[DFT-r2SCAN] amorphous In-Ga-Zn oxide (In:Ga:Zn = 2:2:1), Ga atom (bonded to 5 O; 3.98 Å from the defect) at interstitial H (charge +1; as a hydroxyl; nearest metals Zn at 2.5 Å, Zn at 2.6 Å, Ga at 2.7 Å, In at 2.7 Å and In at 2.9 Å) (remark: not checked against measurements; a learned potential made the glass; without the cell's charged background, about 0.2 eV higher per unit of positive charge; with the core hole its sign may differ): initial-state Ga 1s binding-energy shift (relative to its element's mean in the defect-free film) = -0.14 eV, initial-state Ga 1s binding-energy shift (relative to the same atom without the defect) = 0.17 eV
[harmonic transition-state theory on optB88-vdW//rev-vdW-DF2] the reaction CH2NH2* → CHNH2* + H* on Mo(321) (remark: the same calculation in rev-vdW-DF2 missed its lab check on barriers): log10 of the forward rate constant in s⁻¹ (200 °C) = 4.6, log10 of the forward rate constant in s⁻¹ (300 °C) = 6.0, log10 of the forward rate constant in s⁻¹ (400 °C) = 7.0, log10 of the backward rate constant in s⁻¹ (300 °C, per site at unit coverages) = 4.0